When Hf₂TiGeC₄ (P3m1) is calculated with PBEsol, the conduction-band effective mass is 0.49 m_e.
When LaY₂C₃O₉F₃ (Amm2) is calculated with r2SCAN-L (remark: doubtful), the conduction-band effective mass is 7.28 m_e.
When Cs2HgSiSe4 (I-42m) is calculated with TASK, the conduction-band effective mass is 1.08 m_e.
We ran SCAN on Rb₃KO₂ (P4̄m2) and found that its conduction-band effective mass is 0.37 m_e.
We ran LMBJ on Mg₂S₃O (P2₁) and found that its conduction-band effective mass is 1.35 m_e.
We ran EV93 on Na3Li3H4At2 (C222) (remark: doubtful) and found that its conduction-band effective mass is 0.79 m_e.
When AlGaV₂O₈ (C2/m) is calculated with r2SCAN+D3(BJ)-ATM (remark: doubtful), the conduction-band effective mass is 5.26 m_e.
We ran LDA on SrTaNO₂ (P4mm) and found that its conduction-band effective mass is 0.42 m_e.
We ran r2SCAN+rVV10 on In₂Ga₂TeS₅ (Cm) and found that its conduction-band effective mass is 0.22 m_e.
When barium metaniobate (P4/mmm) is calculated with r2SCAN (remark: doubtful), the conduction-band effective mass is 0.44 m_e.
When RbLuO₂ (P6₃/mmc) is calculated with PBEsol (remark: doubtful), the conduction-band effective mass is 0.37 m_e.
We ran r2SCAN+D4 on LaSeO3Cl (P21/m) (remark: doubtful) and found that its conduction-band effective mass is 2.50 m_e.